We ran r2SCAN on VMoRu2 (P4/mmm) and found that its interband contribution to ε2 at 3 eV is 35 and its interband contribution to ε2 at 5 eV is 12.